C6H6 adsorbed on methylated a-SiO2 representing SiOCH, with surface densities of 2.8 nm⁻² for Si-CH3 and 1.4 nm⁻² for OH (1.45 nm² of surface per supercell) was studied in transition-state theory on r2SCAN+rVV10 (remark: not checked against measurements; one patch of a glass that a learned potential made; the slab may have a lower form), where its Arrhenius activation energy of molecular desorption (250 °C) equals 0.46 eV, its log10 of the prefactor of molecular desorption in s⁻¹ (250 °C) equals 15.1, its log10 of the rate constant of molecular desorption in s⁻¹ (150 °C) equals 9.5, its log10 of the rate constant of molecular desorption in s⁻¹ (250 °C) equals 10.6, its log10 of the rate constant of molecular desorption in s⁻¹ (350 °C) equals 11.3 and its log10 of the rate constant of molecular desorption in s⁻¹ (450 °C) equals 11.8.
TiCl4 adsorbed on a full inhibitor layer of acetic acid (bound by AcOH + NH2* → C2H3O2* + NH3; 4.3 per nm²), less one molecule per cell, on a-Si3N4 with 4.3 NH2/nm² and 4.3 NH/nm² (1.16 nm² of surface per supercell) was studied in transition-state theory on HSE06-D3(BJ)//r2SCAN+rVV10 (remark: not checked against measurements; one patch of a glass that a learned potential made; the slab has a lower form; with estimated vibrations), where its Arrhenius activation energy of molecular desorption (250 °C) equals 1.56 eV, its log10 of the rate constant of molecular desorption in s⁻¹ (150 °C) equals -1.2, its log10 of the rate constant of molecular desorption in s⁻¹ (250 °C) equals 2.4 and its log10 of the rate constant of molecular desorption in s⁻¹ (350 °C) equals 4.8.
Within transition-state theory on r2SCAN+rVV10, butylphosphonic acid adsorbed on TiN (100), bare (1.16 nm² of surface per supercell) (remark: not checked against measurements; the adsorbed molecule has all but reacted) is found to have a Arrhenius activation energy of molecular desorption (250 °C) of 1.69 eV, a log10 of the prefactor of molecular desorption in s⁻¹ (250 °C) of 20.9, a log10 of the rate constant of molecular desorption in s⁻¹ (150 °C) of 0.8, a log10 of the rate constant of molecular desorption in s⁻¹ (250 °C) of 4.7, a log10 of the rate constant of molecular desorption in s⁻¹ (350 °C) of 7.3 and a log10 of the rate constant of molecular desorption in s⁻¹ (450 °C) of 9.1.
ZrCl4 adsorbed on amorphous HfO2 with 6.7 OH per nm² (1.19 nm² cell) was studied in transition-state theory on optB88-vdW//r2SCAN+rVV10 (remark: not checked against measurements; includes a surface proton's move; one patch of a glass that a learned potential made), where its Arrhenius activation energy of molecular desorption (250 °C) equals 2.33 eV, its log10 of the rate constant of molecular desorption in s⁻¹ (150 °C) equals -8.8, its log10 of the rate constant of molecular desorption in s⁻¹ (250 °C) equals -3.5, its log10 of the rate constant of molecular desorption in s⁻¹ (350 °C) equals 0.1 and its log10 of the rate constant of molecular desorption in s⁻¹ (450 °C) equals 2.6.
Within transition-state theory on optB88-vdW//r2SCAN+rVV10, MoCl5 adsorbed on a full inhibitor layer of methanethiol (bound by MeSH + OH* → CH3S* + H2O; 4.5 per nm²) on amorphous Al2O3 with 7.2×10¹⁴ OH/cm² (1.11 nm² of surface per supercell) (remark: not checked against measurements; one patch of a glass that a learned potential made; the slab has a lower form; with estimated vibrations) is found to have a Arrhenius activation energy of molecular desorption (400 °C) of 1.54 eV, a log10 of the rate constant of molecular desorption in s⁻¹ (250 °C) of 4.6, a log10 of the rate constant of molecular desorption in s⁻¹ (400 °C) of 7.9 and a log10 of the rate constant of molecular desorption in s⁻¹ (550 °C) of 10.0.
HfCl4 adsorbed on a full inhibitor layer of HCOOH (bound by HCOOH → CHO2* + ½ H2; 7.4 per nm²) on bare tungsten(110) (1.48 nm² of surface per supercell) was studied in transition-state theory on rev-vdW-DF2//r2SCAN+rVV10 (remark: not checked against measurements; with estimated vibrations), where its Arrhenius activation energy of molecular desorption (250 °C) equals 1.37 eV, its log10 of the rate constant of molecular desorption in s⁻¹ (150 °C) equals 2.0, its log10 of the rate constant of molecular desorption in s⁻¹ (250 °C) equals 5.1 and its log10 of the rate constant of molecular desorption in s⁻¹ (350 °C) equals 7.2.